r²SCAN predicts that TiNbMnRh (P4mm) has a number of 3d electrons per titanium atom in filled states of 2.9, a centre of gravity of the occupied Ti 3d states with respect to the Fermi energy of -2.26 eV, a number of 4d electrons per niobium atom in filled states of 4.3, a centre of gravity of the occupied Nb 4d states with respect to the Fermi energy of -2.23 eV, a number of 3d electrons per manganese atom in filled states of 5.7 and a centre of gravity of the occupied Mn 3d states with respect to the Fermi energy of -2.54 eV.
r²SCAN predicts that Ba₈InSn₂ (C2/m) has a number of 5s electrons per tin atom in filled states of 1.7, a centre of gravity of the occupied Sn 5s states with respect to the Fermi energy of -6.83 eV, a number of 5p electrons per tin atom in filled states of 4.3 and a centre of gravity of the occupied Sn 5p states with respect to the Fermi energy of -1.50 eV.
r²SCAN gives Hf2TiC3 (Pnma) a number of 5d electrons per hafnium atom in filled states of 2.8, a number of 3d electrons per titanium atom in filled states of 2.6, a centre of gravity of the occupied Ti 3d states with respect to the Fermi energy of -2.74 eV, a number of 2p electrons per carbon atom in filled states of 3.3 and a centre of gravity of the occupied C 2p states with respect to the Fermi energy of -2.88 eV.
r²SCAN predicts that FeCoAl₂ (P4/mmm) has a number of 3d electrons per iron atom in filled states of 6.9, a centre of gravity of the occupied Fe 3d states with respect to the Fermi energy of -2.22 eV, a number of 3d electrons per cobalt atom in filled states of 8.1, a centre of gravity of the occupied Co 3d states with respect to the Fermi energy of -2.02 eV, a number of 3p electrons per aluminum atom in filled states of 2.4 and a centre of gravity of the occupied Al 3p states with respect to the Fermi energy of -4.23 eV.
r2SCAN+U+rVV10 predicts that Cs₂VBr₄F₂ (C2/m) has a number of 5p electrons per cesium atom in filled states of 6.0, an occupied Cs 5p band centre relative to the VBM of -6.67 eV, a number of 3d electrons per vanadium atom in filled states of 3.0, an occupied V 3d band centre relative to the VBM of -2.91 eV, a number of 4p electrons per bromine atom in filled states of 5.5 and an occupied Br 4p band centre relative to the VBM of -1.23 eV.
r²SCAN gives Ag₃Zn₂Al₂ (P-1) a number of 4d electrons per silver atom in filled states of 9.8, a centre of gravity of the occupied Ag 4d states with respect to the Fermi energy of -5.50 eV, a number of 3d electrons per zinc atom in filled states of 10, a centre of gravity of the occupied Zn 3d states with respect to the Fermi energy of -7.86 eV, a number of 3p electrons per aluminum atom in filled states of 2.7 and a centre of gravity of the occupied Al 3p states with respect to the Fermi energy of -4.12 eV.
r²SCAN gives Ca2IrC2 (P-3m1) a number of 5d electrons per iridium atom in filled states of 8.3, a centre of gravity of the occupied Ir 5d states with respect to the Fermi energy of -3.11 eV, a number of 2p electrons per carbon atom in filled states of 3.5 and a centre of gravity of the occupied C 2p states with respect to the Fermi energy of -5.80 eV.
r²SCAN predicts that PZT 80/20 (P1) has a number of 3d electrons per titanium atom in filled states of 1.9, an occupied Ti 3d band centre relative to the VBM of -3.21 eV, a number of 2p electrons per oxygen atom in filled states of 4.9 and an occupied O 2p band centre relative to the VBM of -2.30 eV.
r²SCAN predicts that Ba₂Rh₃Sn₅ (Ibam) has a number of 5p electrons per barium atom in filled states of 6.0, a centre of gravity of the occupied Ba 5p states with respect to the Fermi energy of -13.36 eV, a number of 4d electrons per rhodium atom in filled states of 8.6, a centre of gravity of the occupied Rh 4d states with respect to the Fermi energy of -2.13 eV, a number of 5s electrons per tin atom in filled states of 1.5 and a centre of gravity of the occupied Sn 5s states with respect to the Fermi energy of -7.36 eV.
r²SCAN gives CsLuTe₃O₈ (R-3) a number of 5s electrons per tellurium atom in filled states of 1.3, an occupied Te 5s band centre relative to the VBM of -8.00 eV, a number of 5p electrons per tellurium atom in filled states of 1.9, an occupied Te 5p band centre relative to the VBM of -4.26 eV, a number of 2p electrons per oxygen atom in filled states of 5.0 and an occupied O 2p band centre relative to the VBM of -2.50 eV.
r2SCAN+rVV10 gives Y₆Sn₂BiTe₃ (C2/m) a number of 5p electrons per tellurium atom in filled states of 4.6 and a centre of gravity of the occupied Te 5p states with respect to the Fermi energy of -4.12 eV.
r²SCAN predicts that LaCo2Si (Cmcm) has a number of 5d electrons per lanthanum atom in filled states of 2.4, a centre of gravity of the occupied La 5d states with respect to the Fermi energy of -2.47 eV, a number of 4f electrons per lanthanum atom in filled states of 0.2, a centre of gravity of the occupied La 4f states with respect to the Fermi energy of -1.70 eV, a number of 3d electrons per cobalt atom in filled states of 7.9 and a centre of gravity of the occupied Co 3d states with respect to the Fermi energy of -1.97 eV.